Relaxed structures from a DFT study of Pt on Sn's site in Zn2SnO4 (P4122)

They can include metastable forms and reference structures, such as a clean host or a free molecule. Learned potentials proposed many of the starting structures, and made any amorphous part.

A periodic cell (O160PtSn39Zn80, charge +1, atomic moments summing to 0.9 μB), relaxed in r2SCAN with forces of up to 0.12 eV/Å left:
280
Lattice="6.133 12.266 -8.6148 6.133 12.266 8.6148 12.266 -6.133 -8.6148" pbc="T T T"
O 18.349 7.701 -15.171
Zn 17.007 6.131 -15.077
O 16.828 3.213 -13.012
O 16.833 6.079 -12.986
O 16.823 9.337 -13.012
Sn 15.33 4.7 -12.926
O 13.833 6.077 -12.87
Zn 18.396 10.892 -12.921
O 13.838 9.343 -12.835
O 19.978 9.328 -12.849
Zn 16.837 7.692 -11.846
O 15.194 4.558 -10.856
O 15.191 10.691 -10.851
Zn 13.643 0.005 -10.769
Sn 13.699 3.068 -10.77
O 12.325 4.569 -10.824
Zn 13.643 6.136 -10.769
Sn 13.695 9.203 -10.764
Sn 19.828 9.194 -10.772
O 12.321 10.712 -10.806
O 18.458 10.697 -10.828
Zn 19.774 12.264 -10.768
O 12.326 1.566 -10.715
O 15.196 1.577 -10.687
O 12.322 7.704 -10.712
O 15.193 7.716 -10.685
O 18.455 7.695 -10.718
O 18.456 13.829 -10.715
O 21.326 13.841 -10.687
Zn 10.703 4.584 -9.698
Zn 16.838 4.579 -9.697
Zn 10.691 10.722 -9.704
Zn 16.841 10.708 -9.694
O 13.836 0.06 -8.669
O 13.845 2.928 -8.7
O 13.834 6.194 -8.669
O 7.716 9.089 -8.693
O 13.843 9.062 -8.695
O 13.824 12.329 -8.664
O 19.965 12.323 -8.669
O 7.761 12.398 -8.656
O 19.975 15.19 -8.7
Zn 12.25 -4.733 -8.617
O 10.7 0.062 -8.561
Zn 12.265 1.382 -8.616
Sn 15.336 1.44 -8.616
O 10.697 6.203 -8.562
O 16.833 6.192 -8.561
Zn 12.268 7.509 -8.615
Zn 18.398 7.509 -8.615
Sn 9.199 7.579 -8.615
Sn 15.335 7.568 -8.615
O 16.832 12.322 -8.559
O 10.635 12.395 -8.569
Zn 18.4 13.641 -8.614
Zn 12.279 13.66 -8.608
Sn 15.337 13.698 -8.614
Sn 21.465 13.698 -8.616
O 10.687 2.934 -8.534
O 10.684 9.088 -8.533
O 16.823 9.063 -8.529
O 16.816 15.197 -8.531
Zn 13.833 -1.528 -7.516
Zn 7.686 4.576 -7.543
Zn 13.823 4.575 -7.541
Zn 7.707 10.729 -7.523
Zn 13.828 10.705 -7.538
Zn 19.953 10.702 -7.544
Zn 19.951 16.836 -7.545
O 9.346 13.813 -6.589
O 12.202 13.825 -6.553
O 9.343 -4.552 -6.547
Sn 10.825 -3.059 -6.465
Zn 10.888 0.006 -6.46
O 9.34 1.58 -6.545
O 12.207 1.569 -6.516
O 15.477 1.576 -6.544
Sn 10.833 3.072 -6.464
Zn 10.889 6.135 -6.463
Zn 17.022 6.133 -6.46
O 6.075 7.703 -6.516
O 9.341 7.723 -6.546
O 12.209 7.703 -6.518
O 15.476 7.71 -6.543
O 18.34 7.698 -6.513
Sn 4.703 9.204 -6.468
Sn 10.841 9.201 -6.462
Sn 16.968 9.199 -6.458
Zn 10.859 12.264 -6.454
Zn 17.026 12.266 -6.458
O 15.471 13.844 -6.545
O 18.339 13.832 -6.514
O 21.608 13.844 -6.545
Sn 10.828 15.331 -6.454
Sn 16.967 15.336 -6.461
Zn 17.024 18.403 -6.46
O 9.333 -1.575 -6.378
O 12.208 -1.568 -6.412
O 6.072 4.567 -6.401
O 9.333 4.558 -6.377
O 12.207 4.571 -6.407
O 15.473 4.557 -6.376
O 6.078 10.713 -6.422
O 9.346 10.701 -6.381
O 12.195 10.719 -6.425
O 15.472 10.688 -6.376
O 18.344 10.698 -6.399
O 12.199 16.823 -6.422
O 15.469 16.823 -6.378
O 18.34 16.835 -6.407
O 21.605 16.824 -6.383
Zn 7.696 1.556 -5.391
Zn 13.827 1.558 -5.389
Zn 7.694 7.687 -5.389
Zn 13.83 7.687 -5.39
Zn 7.689 13.819 -5.402
Zn 13.828 13.821 -5.394
Zn 19.961 13.819 -5.389
Zn 19.957 19.958 -5.385
O 10.696 -0.06 -4.362
O 4.552 3.195 -4.378
O 10.686 3.207 -4.392
O 16.826 3.21 -4.386
O 4.565 6.07 -4.357
O 10.697 6.077 -4.363
O 16.836 6.076 -4.352
O 10.691 9.347 -4.394
O 16.827 9.339 -4.383
O 10.695 12.216 -4.369
O 16.833 12.205 -4.355
O 10.678 15.451 -4.398
O 16.818 15.475 -4.392
O 10.701 18.332 -4.362
O 16.83 18.343 -4.361
Zn 6.13 -1.373 -4.303
Sn 9.195 -1.433 -4.307
O 13.832 -0.063 -4.258
Sn 9.198 4.701 -4.308
Sn 15.331 4.701 -4.307
Zn 6.132 4.757 -4.305
Zn 12.264 4.759 -4.308
O 7.697 6.074 -4.251
O 13.833 6.076 -4.253
Sn 9.199 10.833 -4.303
Sn 15.33 10.834 -4.308
Zn 6.132 10.892 -4.309
Zn 12.265 10.894 -4.31
Zn 18.396 10.89 -4.302
O 7.7 12.212 -4.266
O 13.828 12.21 -4.26
Sn 9.198 16.963 -4.303
Zn 12.268 17.023 -4.308
Sn 15.33 16.968 -4.309
Zn 18.397 17.026 -4.307
O 13.829 18.341 -4.255
O 7.695 -0.053 -4.243
O 7.704 3.201 -4.216
O 13.845 3.204 -4.225
O 7.712 9.341 -4.228
O 13.841 9.341 -4.228
O 19.985 9.318 -4.209
O 19.963 12.2 -4.249
O 13.835 15.47 -4.232
O 19.979 15.469 -4.226
Zn 4.579 1.554 -3.209
Zn 10.711 1.562 -3.237
Zn 4.578 7.698 -3.239
Zn 10.712 7.695 -3.236
Zn 16.842 7.692 -3.225
Zn 10.705 13.816 -3.213
Zn 16.843 13.83 -3.235
Zn 10.708 19.958 -3.234
Zn 16.843 19.96 -3.234
Zn 7.523 -0.001 -2.151
Sn 13.698 3.064 -2.156
O 2.927 4.547 -2.234
O 6.19 4.562 -2.198
O 9.058 4.558 -2.236
O 12.325 4.566 -2.209
O 15.191 4.557 -2.236
Zn 7.512 6.136 -2.153
Zn 13.64 6.132 -2.155
Sn 7.565 9.198 -2.155
Sn 13.695 9.201 -2.157
Sn 19.838 9.198 -2.152
O 6.192 10.701 -2.212
O 9.057 10.693 -2.238
O 12.323 10.704 -2.211
O 15.19 10.691 -2.239
O 18.467 10.69 -2.188
Zn 7.507 12.265 -2.152
Zn 13.643 12.268 -2.153
Sn 13.697 15.333 -2.157
O 9.058 16.814 -2.239
O 12.322 16.833 -2.212
O 15.187 16.825 -2.24
Zn 13.641 18.4 -2.151
Sn 13.692 21.467 -2.151
O 6.181 1.566 -2.053
O 9.057 1.578 -2.068
Sn 7.572 3.071 -2.149
O 6.191 7.698 -2.1
O 9.063 7.715 -2.072
O 12.325 7.7 -2.099
O 15.197 7.715 -2.07
O 18.462 7.693 -2.057
O 9.056 13.839 -2.07
O 12.325 13.832 -2.098
O 15.193 13.846 -2.073
O 12.322 19.968 -2.096
O 15.192 19.989 -2.068
O 2.92 1.549 -2.021
Zn 4.565 4.595 -1.094
Zn 10.708 4.581 -1.08
Zn 16.834 4.578 -1.083
Zn 10.705 10.714 -1.08
Zn 16.831 10.72 -1.083
Zn 10.705 16.842 -1.078
O 1.63 2.915 -0.065
O 7.698 2.923 -0.077
O 7.701 6.195 -0.054
O 13.833 6.192 -0.054
O 7.71 9.061 -0.084
O 13.847 9.063 -0.086
O 7.699 12.325 -0.052
O 13.833 12.329 -0.054
O 7.708 15.191 -0.085
O 13.841 15.196 -0.086
O 13.831 18.47 -0.051
Pt 3.065 1.494 0.001
Zn 6.135 7.512 0.001
Zn 12.265 7.511 0.001
Sn 9.202 7.571 -0.001
Sn 15.329 7.567 -0.002
Zn 12.266 13.644 0.002
Sn 9.199 13.7 0.002
Sn 15.333 13.705 -0.002
Zn 12.263 19.777 0.001
O 4.503 2.911 0.073
O 4.565 6.188 0.057
O 10.7 6.195 0.055
O 16.841 6.198 0.051
O 4.56 9.063 0.084
O 10.69 9.067 0.084
O 16.831 9.062 0.078
O 10.7 12.327 0.054
O 10.686 15.195 0.086
O 10.699 18.457 0.056
O 10.688 21.329 0.079
Zn 7.696 4.582 1.076
Zn 7.687 10.706 1.072
Zn 13.816 10.71 1.072
O 6.075 7.701 2.102
O 9.34 7.715 2.071
O 12.208 7.705 2.1
O 9.342 13.84 2.073
O 12.207 13.832 2.104
O 3.206 4.546 2.239
Zn 4.76 6.138 2.157
Sn 4.703 9.204 2.155
Sn 10.833 9.203 2.153
O 6.077 10.703 2.214
O 9.337 10.693 2.239
O 12.206 10.705 2.214
Zn 10.889 12.268 2.155
Sn 10.834 15.331 2.158
O 9.335 16.814 2.242
Zn 10.889 18.401 2.155
Zn 7.695 7.692 3.227
Zn 7.695 13.818 3.218
O 10.688 9.346 4.228
Sn 9.197 10.834 4.304
Zn 6.132 10.893 4.313
O 10.695 12.213 4.27
Sn 9.198 16.963 4.306
O 7.709 9.345 4.396
O 7.702 12.218 4.375
O 6.205 10.72 6.428
O 9.053 10.701 6.384
Zn 7.541 12.265 6.458

A periodic cell (O64PtSn15Zn32, charge +2), relaxed in HSE06 with forces of up to 0.29 eV/Å left:
112
Lattice="6.133 6.133 -8.6148 6.133 -6.133 -8.6148 -6.133 6.133 -8.6148" pbc="T T T"
Zn 4.738 6.119 -23.701
O 4.556 3.194 -21.625
O 4.566 6.059 -21.604
Zn 6.139 4.744 -21.54
O 7.72 3.194 -21.435
Zn 4.58 7.683 -20.466
O 2.936 4.54 -19.483
Sn 7.587 3.073 -19.38
O 6.212 4.553 -19.431
O 6.185 1.57 -19.253
O 9.061 1.58 -19.29
O 2.93 7.728 -19.294
O 2.927 1.545 -19.228
Zn 4.577 4.639 -18.353
O 7.704 0.068 -17.277
O 1.686 0.181 -17.252
O 1.706 2.893 -17.306
O 7.715 2.922 -17.318
O 1.585 6.214 -17.284
O 1.596 9.097 -17.326
O 10.706 0.067 -17.192
O 4.46 0.179 -17.218
Zn 6.192 1.413 -17.213
Sn 9.205 1.43 -17.234
Pt 3.075 1.49 -17.23
O 4.439 2.894 -17.164
O 4.558 6.215 -17.184
Sn 3.072 7.598 -17.235
Zn 1.567 4.638 -16.116
Zn 1.572 10.682 -16.108
O 3.217 1.545 -15.236
O -0.041 1.57 -15.216
O 6.051 1.564 -15.2
O 9.349 1.579 -15.178
O 3.214 7.728 -15.176
Sn -1.444 3.072 -15.09
Sn 4.682 3.067 -15.064
O 6.047 4.543 -15.056
Zn -1.379 6.14 -15.08
Zn 4.756 6.142 -15.08
O -0.059 7.704 -15.128
Sn -1.43 9.19 -15.079
O 3.221 -1.566 -14.986
O 6.051 -1.551 -15.046
O 9.346 -1.592 -14.988
Zn 4.729 -0.003 -15.034
O 3.209 4.539 -14.986
O -0.069 4.553 -15.039
O -0.066 10.699 -15.038
Zn 1.546 1.546 -14.007
Zn 7.703 1.548 -14.006
Zn 1.564 7.683 -14.003
O 4.561 -2.929 -13.013
O 4.564 -0.071 -12.97
O -1.576 3.194 -13.035
O 4.546 3.18 -13.027
O -1.57 6.057 -12.963
O 4.57 6.053 -12.97
Sn 3.071 -1.448 -12.913
Zn 6.138 -1.387 -12.923
Sn 9.207 -1.447 -12.937
O 1.58 -0.076 -12.891
O 7.707 -0.081 -12.884
Zn 0.005 4.745 -12.928
Sn 3.07 4.688 -12.917
Zn 6.139 4.746 -12.932
O 1.577 6.059 -12.865
O 7.73 -2.953 -12.828
O 1.588 3.195 -12.843
O 7.715 3.203 -12.84
Zn 4.575 1.547 -11.823
Zn -1.536 7.68 -11.846
Zn 4.574 7.682 -11.847
O 2.937 -1.586 -10.86
O 2.931 4.541 -10.866
O -3.21 4.567 -10.867
Sn 7.596 -3.065 -10.793
O 6.23 -1.589 -10.798
Zn 1.39 0.007 -10.773
Zn 7.521 0.009 -10.775
Sn 1.441 3.056 -10.773
Sn 7.571 3.066 -10.774
O 0.077 4.565 -10.816
O 6.227 4.581 -10.809
Zn 1.406 6.119 -10.768
O 6.227 -4.568 -10.654
O 0.07 1.57 -10.726
O 2.928 1.579 -10.679
O 6.211 1.574 -10.717
Zn 4.582 -1.538 -9.692
Zn -1.561 4.547 -9.747
Zn 4.582 4.558 -9.696
O 1.578 0.073 -8.672
O 1.587 2.926 -8.714
Zn 6.084 -4.721 -8.641
O 4.566 0.073 -8.567
Zn 0.012 1.386 -8.623
Sn 3.072 1.441 -8.62
Zn 6.132 1.386 -8.617
O 4.563 -3.21 -8.537
O 4.557 2.927 -8.524
O -1.585 2.964 -8.527
Zn 1.562 -1.539 -7.548
Zn 1.561 4.559 -7.544
O 3.216 1.579 -6.56
O -0.067 1.574 -6.522
Sn -1.427 3.068 -6.464
O 3.207 -1.586 -6.38
Zn 1.569 1.547 -5.417
Sn 3.073 -1.448 -4.327
O 1.58 -0.071 -4.269
Zn 1.415 -0.003 -2.206

A periodic cell (O64PtSn15Zn32, charge +2), relaxed in HSE06 with forces of up to 0.33 eV/Å left:
112
Lattice="6.133 6.133 -8.6148 6.133 -6.133 -8.6148 -6.133 6.133 -8.6148" pbc="T T T"
Zn 4.744 6.122 -23.703
O 4.553 3.194 -21.626
O 4.568 6.058 -21.603
Zn 6.135 4.746 -21.535
O 7.726 3.197 -21.445
Zn 4.582 7.676 -20.467
O 2.939 4.543 -19.483
Sn 7.584 3.065 -19.386
O 6.211 4.547 -19.43
O 6.191 1.564 -19.275
O 9.065 1.581 -19.292
O 2.934 7.746 -19.291
O 2.931 1.549 -19.227
Zn 4.575 4.613 -18.337
O 7.694 0.078 -17.274
O 1.673 2.876 -17.306
O 7.718 2.924 -17.318
O 1.583 6.206 -17.287
O 1.602 9.089 -17.322
O 10.715 0.077 -17.195
O 1.695 0.152 -17.227
O 4.449 0.15 -17.245
Sn 9.205 1.427 -17.234
Pt 3.075 1.483 -17.229
Zn 6.202 1.457 -17.206
O 4.473 2.878 -17.166
O 4.561 6.207 -17.181
Sn 3.071 7.577 -17.235
Zn 1.569 4.611 -16.133
Zn 1.578 10.622 -16.073
O 3.212 1.548 -15.237
O -0.047 1.564 -15.194
O 6.038 1.562 -15.163
O 9.345 1.581 -15.177
O 3.21 7.746 -15.178
Sn -1.44 3.065 -15.083
Sn 4.677 3.075 -15.079
O 6.049 4.543 -15.063
Zn -1.375 6.134 -15.086
Zn 4.755 6.144 -15.079
O -0.06 7.705 -15.129
Sn -1.433 9.191 -15.079
O 9.347 -1.59 -14.989
O 3.246 -1.533 -14.991
O 6.053 -1.545 -15.044
Zn 4.759 0.02 -14.964
O -0.066 4.547 -15.039
O 3.206 4.543 -14.986
O -0.061 10.694 -15.034
Zn 1.536 1.547 -13.999
Zn 7.698 1.547 -13.998
Zn 1.562 7.676 -14.002
O 4.559 -2.925 -13.018
O -1.582 3.197 -13.024
O 4.541 3.184 -13.032
O -1.572 6.054 -12.968
O 4.573 6.051 -12.975
Sn 3.074 -1.447 -12.904
Zn 6.145 -1.402 -12.907
Sn 9.207 -1.441 -12.936
O 1.583 -0.079 -12.885
O 4.571 -0.075 -12.942
O 7.704 -0.082 -12.878
Zn 0.008 4.746 -12.935
Sn 3.069 4.692 -12.918
Zn 6.132 4.731 -12.947
O 1.575 6.059 -12.866
O 7.736 -2.949 -12.823
O 1.59 3.195 -12.842
O 7.718 3.208 -12.835
Zn -1.526 7.679 -11.854
Zn 4.579 7.681 -11.855
Zn 4.578 1.561 -11.818
O 2.931 -1.59 -10.856
O 2.93 4.543 -10.865
O -3.234 4.599 -10.863
Sn 7.598 -3.055 -10.778
O 6.226 -1.589 -10.791
Zn 1.387 0.001 -10.767
Zn 7.522 0.011 -10.775
Sn 1.445 3.057 -10.774
Sn 7.565 3.073 -10.771
O 0.073 4.561 -10.821
O 6.224 4.588 -10.81
Zn 1.4 6.123 -10.766
O 6.239 -4.57 -10.691
O 0.071 1.572 -10.725
O 2.929 1.582 -10.679
O 6.213 1.58 -10.714
Zn -1.566 4.487 -9.782
Zn 4.577 -1.535 -9.69
Zn 4.58 4.568 -9.693
O 1.58 0.076 -8.672
O 1.586 2.931 -8.715
Zn 6.075 -4.676 -8.647
O 4.564 0.076 -8.567
Zn 0.011 1.381 -8.623
Sn 3.071 1.445 -8.62
Zn 6.133 1.38 -8.616
O 4.559 -3.208 -8.536
O 4.558 2.93 -8.524
O -1.59 2.955 -8.532
Zn 1.566 -1.536 -7.549
Zn 1.564 4.568 -7.546
O 3.216 1.582 -6.561
O -0.069 1.58 -6.526
Sn -1.421 3.074 -6.468
O 3.213 -1.591 -6.384
Zn 1.566 1.561 -5.422
Sn 3.07 -1.447 -4.335
O 1.574 -0.075 -4.297
Zn 1.385 0.02 -2.275

A periodic cell (O64PtSn15Zn32), relaxed in HSE06:
112
Lattice="6.133 6.133 -8.6148 6.133 -6.133 -8.6148 -6.133 6.133 -8.6148" pbc="T T T"
Zn 4.744 6.132 -23.694
O 4.55 3.196 -21.63
O 4.559 6.054 -21.588
Zn 6.137 4.749 -21.543
O 7.719 3.203 -21.444
Zn 4.577 7.686 -20.465
O 2.931 4.54 -19.48
Sn 7.574 3.067 -19.384
O 6.207 4.56 -19.433
O 6.21 1.572 -19.336
O 9.063 1.586 -19.292
O 2.927 7.717 -19.293
O 2.926 1.56 -19.242
Zn 4.571 4.581 -18.314
O 1.622 0.123 -17.293
O 7.701 0.075 -17.281
O 1.603 2.914 -17.319
O 7.717 2.931 -17.326
O 1.576 6.209 -17.279
O 1.589 9.077 -17.326
O 4.51 0.123 -17.172
O 10.696 0.075 -17.184
Zn 0.016 1.382 -17.226
Zn 6.115 1.382 -17.238
Sn 9.199 1.44 -17.232
Pt 3.066 1.508 -17.233
O 4.556 6.209 -17.185
Sn 3.066 7.583 -17.233
O 4.529 2.914 -17.147
Zn 1.561 4.58 -16.151
O 3.206 1.56 -15.222
O 9.335 1.586 -15.173
O 3.205 7.718 -15.172
Zn 4.724 0.001 -15.096
O -0.079 1.572 -15.129
O 6.06 1.569 -15.13
Sn -1.443 3.067 -15.081
Sn 4.69 3.056 -15.085
Zn -1.387 6.135 -15.077
Zn 4.743 6.129 -15.082
O -0.072 7.705 -15.129
Sn -1.434 9.202 -15.079
O 3.203 -1.593 -14.98
O 9.338 -1.589 -14.983
O 3.201 4.539 -14.985
O -0.075 4.56 -15.032
O 6.051 4.554 -15.037
O -0.065 10.698 -15.04
Zn 1.554 1.549 -14.024
Zn 7.682 1.549 -14.003
Zn 1.555 7.686 -14.001
O 4.551 -2.931 -13.017
O 4.557 -0.073 -12.977
O -1.588 3.202 -13.021
O 4.535 3.188 -13.027
O -1.578 6.061 -12.968
O 4.557 6.052 -12.976
Sn 3.068 -1.443 -12.923
Zn 6.132 -1.381 -12.926
Sn 9.201 -1.449 -12.923
O 1.577 -0.072 -12.882
O 7.708 -0.081 -12.875
Zn -0.005 4.75 -12.922
Sn 3.064 4.686 -12.927
Zn 6.133 4.751 -12.924
O 1.572 6.055 -12.877
O 7.729 -2.945 -12.824
O 1.582 3.197 -12.834
O 7.713 3.202 -12.833
Zn 4.576 1.549 -11.845
Zn -1.556 7.682 -11.825
O 2.93 -1.585 -10.864
O -3.204 4.54 -10.87
O 2.927 4.544 -10.867
Sn 7.576 -3.077 -10.767
O 6.213 -1.579 -10.813
Zn 1.386 0.002 -10.773
Zn 7.522 -0.004 -10.768
Sn 1.432 3.068 -10.77
Sn 7.57 3.065 -10.772
O 0.064 4.565 -10.811
O 6.21 4.564 -10.816
Zn 1.387 6.132 -10.771
O 6.206 -4.564 -10.72
O 0.071 1.572 -10.721
O 2.926 1.588 -10.677
O 6.206 1.57 -10.72
Zn 4.579 -1.554 -9.692
Zn -1.58 4.615 -9.685
Zn 4.578 4.579 -9.694
O 1.573 0.075 -8.667
O 1.585 2.931 -8.711
O 4.559 0.076 -8.569
Zn -0.001 1.385 -8.618
Sn 3.065 1.443 -8.617
Zn 6.134 1.385 -8.617
O 4.548 -3.202 -8.524
O -1.59 2.943 -8.523
O 4.547 2.931 -8.524
Zn 1.553 -1.554 -7.543
Zn -4.554 4.616 -7.55
Zn 1.554 4.58 -7.541
O 3.207 1.587 -6.559
O -0.074 1.57 -6.515
Sn -1.437 3.065 -6.463
O 3.201 -1.585 -6.371
O -0.078 4.564 -6.419
Zn 1.556 1.549 -5.391
Sn 3.064 -1.443 -4.312
O 1.575 -0.073 -4.259
Zn -1.55 1.549 -3.232
Zn 1.408 0 -2.14

A periodic cell (O64PtSn15Zn32, charge +2), relaxed in DD-RSH-CAM:
112
Lattice="6.133 6.133 -8.6148 6.133 -6.133 -8.6148 -6.133 6.133 -8.6148" pbc="T T T"
Zn 4.729 6.123 -23.701
O 4.545 3.193 -21.635
O 4.56 6.042 -21.599
Zn 6.135 4.734 -21.535
O 7.731 3.197 -21.427
Zn 4.588 7.677 -20.469
O 2.94 4.531 -19.5
Sn 7.595 3.071 -19.38
O 6.228 4.548 -19.428
O 6.207 1.581 -19.265
O 9.062 1.588 -19.28
O 2.932 7.741 -19.281
O 2.924 1.54 -19.219
Zn 4.579 4.651 -18.361
O 7.712 0.083 -17.277
O 1.741 2.893 -17.32
O 7.728 2.925 -17.329
O 1.591 6.232 -17.282
O 1.607 9.094 -17.335
O 10.697 0.084 -17.192
O 1.705 0.209 -17.24
O 4.439 0.209 -17.229
Zn 6.216 1.434 -17.207
Sn 9.205 1.438 -17.235
Pt 3.072 1.476 -17.234
O 4.553 6.232 -17.187
Sn 3.072 7.599 -17.234
O 4.402 2.893 -17.148
Zn 1.565 4.651 -16.109
Zn 1.564 10.637 -16.069
O 3.221 1.541 -15.249
O -0.063 1.581 -15.204
O 6.029 1.58 -15.19
O 9.348 1.588 -15.189
O 3.212 7.74 -15.187
Sn -1.451 3.072 -15.088
Sn 4.667 3.072 -15.069
O 6.027 4.537 -15.063
Zn -1.391 6.138 -15.083
Zn 4.747 6.143 -15.081
O -0.077 7.713 -15.127
Sn -1.445 9.189 -15.077
O 3.222 -1.574 -14.975
O 9.344 -1.601 -14.978
Zn 4.734 0.008 -15.009
O -0.084 4.549 -15.04
O 3.204 4.532 -14.97
O -0.086 10.689 -15.032
Zn 1.529 1.537 -14.004
Zn 7.699 1.544 -14.003
Zn 1.556 7.677 -14
O 4.555 -2.927 -13.026
O 4.561 -0.089 -12.959
O -1.587 3.197 -13.042
O 4.537 3.181 -13.04
O -1.575 6.037 -12.965
O 4.567 6.035 -12.972
Sn 3.074 -1.455 -12.91
Sn 9.206 -1.451 -12.941
Zn 6.138 -1.403 -12.916
O 1.586 -0.095 -12.889
O 7.71 -0.098 -12.882
Zn 0.009 4.734 -12.934
Sn 3.071 4.683 -12.915
Zn 6.138 4.73 -12.938
O 1.584 6.042 -12.869
O 7.741 -2.951 -12.814
O 1.599 3.194 -12.833
O 7.722 3.205 -12.828
Zn -1.518 7.67 -11.85
Zn 4.578 7.677 -11.851
Zn 4.583 1.545 -11.821
O 2.935 -1.595 -10.871
O 2.933 4.532 -10.876
O -3.211 4.56 -10.879
Sn 7.61 -3.062 -10.785
O 6.249 -1.596 -10.791
Zn 1.402 0.005 -10.771
Zn 7.53 0.01 -10.773
Sn 1.455 3.056 -10.777
Sn 7.579 3.069 -10.774
O 0.097 4.557 -10.822
O 6.245 4.579 -10.806
Zn 1.414 6.123 -10.768
O 6.248 -4.553 -10.664
O 0.088 1.579 -10.726
O 2.931 1.587 -10.668
O 6.229 1.584 -10.715
Zn -1.553 4.503 -9.785
Zn 4.586 -1.533 -9.691
Zn 4.587 4.566 -9.694
O 1.584 0.091 -8.671
O 1.596 2.926 -8.728
Zn 6.061 -4.699 -8.647
O 4.56 0.091 -8.569
Zn 0.013 1.396 -8.622
Sn 3.072 1.449 -8.619
Zn 6.131 1.396 -8.617
O 4.549 -3.208 -8.525
O 4.549 2.927 -8.512
O -1.596 2.961 -8.519
Zn 1.558 -1.533 -7.548
Zn 1.557 4.566 -7.545
O 3.213 1.586 -6.57
O -0.085 1.584 -6.523
Sn -1.435 3.069 -6.465
O 3.208 -1.595 -6.368
O -0.101 4.579 -6.433
Zn 1.561 1.545 -5.418
Sn 3.07 -1.455 -4.329
O 1.583 -0.089 -4.28
Zn 1.41 0.008 -2.23

A periodic cell (O64PtSn15Zn32), relaxed in DD-RSH-CAM:
112
Lattice="6.133 6.133 -8.6148 6.133 -6.133 -8.6148 -6.133 6.133 -8.6148" pbc="T T T"
Zn 4.733 6.132 -23.694
O 4.542 3.197 -21.641
O 4.553 6.038 -21.587
Zn 6.136 4.738 -21.542
O 7.727 3.202 -21.433
Zn 4.583 7.681 -20.464
O 2.932 4.533 -19.49
Sn 7.584 3.067 -19.384
O 6.224 4.553 -19.432
O 6.228 1.578 -19.337
O 9.064 1.594 -19.281
O 2.927 7.725 -19.283
O 2.926 1.569 -19.232
Zn 4.576 4.586 -18.315
O 1.627 0.138 -17.292
O 7.707 0.093 -17.281
O 1.61 2.914 -17.329
O 7.726 2.931 -17.337
O 1.582 6.226 -17.278
O 1.597 9.075 -17.337
O 4.505 0.138 -17.174
O 10.69 0.092 -17.184
Zn 0.019 1.394 -17.225
Zn 6.113 1.394 -17.239
Sn 9.199 1.449 -17.232
Pt 3.066 1.512 -17.233
O 4.55 6.226 -17.187
Sn 3.066 7.59 -17.233
O 4.521 2.914 -17.137
Zn 1.556 4.586 -16.15
Zn 7.68 4.585 -16.158
O 3.205 1.57 -15.233
O 9.334 1.593 -15.183
O 3.205 7.725 -15.183
Zn 4.71 0.002 -15.097
O -0.096 1.579 -15.128
O 6.041 1.576 -15.13
Sn -1.453 3.067 -15.081
Sn 4.679 3.056 -15.086
Zn -1.399 6.135 -15.077
Zn 4.733 6.13 -15.082
O -0.09 7.712 -15.128
Sn -1.445 9.202 -15.078
O 3.203 -1.6 -14.969
O 9.337 -1.596 -14.972
O 3.2 4.532 -14.974
O 6.034 4.547 -15.039
O -0.092 4.553 -15.033
O -0.083 10.691 -15.04
Zn 1.547 1.543 -14.023
Zn 7.675 1.544 -14.004
Zn 1.549 7.681 -14.001
O 4.543 -2.931 -13.028
O 4.55 -0.09 -12.976
O -1.596 3.202 -13.032
O 4.527 3.189 -13.039
O -1.584 6.044 -12.967
O 4.552 6.035 -12.974
Sn 3.068 -1.452 -12.923
Sn 9.2 -1.458 -12.923
Zn 6.131 -1.392 -12.926
O 1.583 -0.089 -12.883
O 7.713 -0.098 -12.876
Zn -0.005 4.738 -12.922
Sn 3.064 4.678 -12.926
Zn 6.134 4.74 -12.924
O 1.578 6.038 -12.878
O 7.736 -2.944 -12.812
O 1.591 3.197 -12.823
O 7.721 3.202 -12.822
Zn 4.581 1.544 -11.846
Zn -1.549 7.676 -11.826
O 2.931 -1.593 -10.875
O -3.204 4.533 -10.88
O 2.927 4.536 -10.878
Sn 7.587 -3.076 -10.766
O 6.231 -1.586 -10.811
Zn 1.397 0.002 -10.773
Zn 7.532 -0.004 -10.768
Sn 1.442 3.068 -10.77
Sn 7.579 3.065 -10.772
O 0.082 4.558 -10.811
O 6.228 4.558 -10.814
Zn 1.399 6.132 -10.771
O 6.225 -4.557 -10.72
O 0.089 1.578 -10.723
O 2.926 1.595 -10.666
O 6.223 1.577 -10.722
Zn 4.585 -1.548 -9.692
Zn -1.574 4.617 -9.688
Zn 4.584 4.585 -9.694
O 1.579 0.093 -8.665
O 1.593 2.932 -8.722
O 4.553 0.093 -8.57
Zn -0.001 1.396 -8.618
Zn 6.134 1.396 -8.617
Sn 3.065 1.452 -8.617
O 4.54 -3.202 -8.513
O -1.598 2.942 -8.512
O 4.54 2.931 -8.513
Zn -4.559 4.618 -7.547
Zn 1.547 4.586 -7.541
O 3.206 1.595 -6.569
O -0.091 1.577 -6.514
Sn -1.447 3.065 -6.463
O 3.201 -1.593 -6.36
O -0.096 4.558 -6.421
Zn 1.551 1.544 -5.39
Sn 3.063 -1.452 -4.313
O 1.581 -0.09 -4.26
Zn -1.543 1.544 -3.231
Zn 1.421 0.002 -2.139
